{"compound": "TiPd2Sb", "space_group": "P4/mmm", "method": "DFT-LDA", "heat of formation [eV atom⁻¹]": -0.5}
{"compound": "ordered TaGe0.5Si1.5", "space_group": "P4/nmm", "method": "TM", "heat of formation [eV atom⁻¹]": -0.5}
{"compound": "ordered FeSn0.5Si1.5", "space_group": "I4mm", "method": "LAK", "remark": "doubtful: it includes the strain energy of another functional's geometry", "mixing enthalpy with respect to P4/mmm FeSi2 and P4/mmm FeSn2 [meV atom⁻¹]": 159.4}
{"compound": "ordered Cd0.2Zn0.8O", "space_group": "I-4m2", "method": "DFT (PBEsol)", "remark": "doubtful: the gap is so narrow that the bands may be inverted", "effective mass of electrons [m_0]": 0.06}
{"compound": "Ga2Sc2AlN5", "space_group": "R3m", "system": "3 GPa", "method": "evGW0@r2SCAN", "theoretical energy band gap [eV]": 1.9}
{"compound": "magnesium orthosilicate", "space_group": "P-3m1", "system": "+3.6% uniaxial strain parallel to [11-20]", "method": "HSE06 hybrid DFT", "theoretical energy band gap [eV]": 6.5, "observed": "unstrained Mg2SiO4 (forsterite, Pnma): band gap 8.7 eV (300 K, normal-incidence specular reflectance)"}
{"compound": "HfThF8", "space_group": "I-4m2", "method": "DFT (PBEsol)", "elastic stiffness constant C33 [GPa]": 43.08, "elastic stiffness constant C44 [GPa]": 15.64, "Voigt-Reuss-Hill Poisson ratio ν_VRH": 0.324, "longitudinal sound speed in the polycrystalline material [km/s]": 3.752, "shear sound speed (polycrystalline) [km/s]": 1.913, "Debye temperature Θ_D from the average sound velocity [K]": 264.8}
{"compound": "Ca4Ga2Al", "space_group": "R-3m", "method": "BEEF-vdW", "heat of formation [eV atom⁻¹]": -0.3}
{"compound": "TiCoGe", "space_group": "P-62m", "system": "under biaxial strain of +3.6% in the (0001) plane", "method": "DFT (PBEsol)", "lowest q = 0 optical phonon frequency ν_opt (minus sign if imaginary) [cm⁻¹]": -44.64}
{"compound": "Sr2MnTeO6", "space_group": "I4/m", "method": "r2SCAN meta-GGA", "remark": "not the ground state", "heat of formation [eV atom⁻¹]": -2.3}
{"compound": "In3PAs2", "space_group": "Cmc21", "method": "r2SCAN meta-GGA", "heat of formation [eV atom⁻¹]": -0.4}
{"compound": "Cs4K2Rb2Se3S", "space_group": "Fmm2", "method": "HSE06 hybrid DFT", "maximum phonon frequency at Γ (simulation cell) [cm⁻¹]": 145.2, "mixing enthalpy with respect to P-4m2 Cs2KRbS2 and P-4m2 Cs2KRbSe2 [meV atom⁻¹]": 1.627}
{"compound": "manganese aluminum", "space_group": "P4/mmm", "system": "5 GPa", "method": "MACE-MPA-0 (machine-learned potential)", "remark": "without LO-TO splitting", "maximum zone-center phonon frequency (no LO-TO splitting) [cm⁻¹]": 287}
{"compound": "magnesium metavanadate", "space_group": "C2/m", "system": "under biaxial strain of +1.6% in the (001) plane", "method": "r2SCAN meta-GGA", "remark": "doubtful: this method may have relaxed the cell to another structure than the given one", "lowest q = 0 optical phonon frequency ν_opt (minus sign if imaginary) [cm⁻¹]": 97.79, "mean electronic dielectric constant ε_∞": 3.840}
{"compound": "MnFe2Ni", "space_group": "I4/mmm", "system": "under biaxial strain of -1% in the (001) plane", "method": "DFT (PBEsol)", "remark": "doubtful", "a [Å]": 3.420, "lattice constant c [Å]": 7.219, "density ρ [g/cm^3]": 8.862, "mean nearest-neighbor separation [Å]": 2.418, "minimum first-shell distance around Fe [Å]": 2.418, "largest Fe–ligand distance in the first coordination shell [Å]": 2.486}
{"compound": "SrYScTe4", "space_group": "P2/m", "system": "+2.4% biaxial strain in the (001) plane", "method": "DFT (PBEsol)", "lowest q = 0 optical phonon frequency ν_opt (minus sign if imaginary) [cm⁻¹]": 44.70}
{"compound": "Pb2CrSbO6", "space_group": "C2/m", "method": "r2SCAN meta-GGA", "hole eff. mass (directional harmonic avg.) [m_0]": 1.581, "G_VRH [GPa]": 78.85, "Young's modulus E in the Hill approximation [GPa]": 205.3, "largest atomic spin magnetic moment [μB]": 2.567, "Voigt-Reuss-Hill Poisson ratio ν_VRH": 0.302, "longitudinal sound speed in the polycrystalline material [km/s]": 5.533}
{"compound": "W3N2", "space_group": "R-3c", "method": "HSE06 hybrid DFT", "average volume per atom [Å^3/atom]": 11}
{"compound": "ScInSSe", "space_group": "R3m", "method": "RPA@r2SCAN", "remark": "doubtful: it includes the strain energy of another functional's geometry", "heat of formation [eV atom⁻¹]": -1.4}
{"compound": "Cs2ZnTiTe4", "space_group": "I-42m", "method": "r2SCAN+SOC", "heat of formation [eV atom⁻¹]": -0.9}
{"compound": "CoMn8", "space_group": "I4/mmm", "method": "PET-OMat-S (machine-learned potential)", "remark": "not the ground state", "average volume per atom [Å^3/atom]": 11}
{"compound": "Ba2SrO3", "space_group": "Cmcm", "method": "r2SCAN meta-GGA", "average volume per atom [Å^3/atom]": 19}
{"compound": "AuZn2Ga", "space_group": "R3m", "method": "r2SCAN+SOC", "near-Fermi-level density of states (DOS, window half-width ≈ 0.2 eV) [states/eV per atom]": 0.282}
{"compound": "Ag2Al2STeSe2", "space_group": "C2", "method": "r2SCAN meta-GGA", "hole eff. mass (directional harmonic avg.) [m_0]": 0.443, "maximum phonon frequency at Γ (simulation cell) [cm⁻¹]": 412.2, "mixing enthalpy with respect to C2 Ag2Al2STe3 and C2 Ag2Al2SSe3 [meV atom⁻¹]": 6.613}